When bis(ethylcyclopentadienyl)ruthenium adsorbed on a full inhibitor layer of bis(dimethylamino)dimethylsilane (bound by SiMe2(NMe2)2 + H* → SiC4H12N* + C2H7N; 2.1 per nm²), less one molecule per cell, on amorphous SiO2 with 4.1 OH per nm² (1.45 nm² cell, gas at 10 Pa) is calculated with transition-state theory on r2SCAN+rVV10 (remark: not checked against measurements; one patch of a glass that a learned potential made; the reference layer relaxed to a lower form; the slab has a lower form; with estimated vibrations), the log10 of the fractional coverage of physisorbed or chemisorbed intact molecules in equilibrium with the gas at 250 °C, not counting reactions is -5.8. When RuO4 adsorbed on a full inhibitor layer of benzotriazole (bound by benzotriazole + NH2* → C6H4N3* + NH3; 3.4 per nm²), less one molecule per cell, on amorphous Si3N4 with 4.3 NH2 and 4.3 NH per nm² (1.16 nm² cell, gas at 10 Pa) is calculated with transition-state theory on rev-vdW-DF2//r2SCAN+rVV10 (remark: not checked against measurements; one patch of a glass that a learned potential made; the slab has a lower form; with estimated vibrations), the log10 of the fractional coverage of physisorbed or chemisorbed intact molecules in equilibrium with the gas at 250 °C, not counting reactions is -6.8.